[BEEF-vdW] Na4CaPd15 (P4/mmm), interstitial H: change of the cell's net moment with one H atom added = 0.00 μB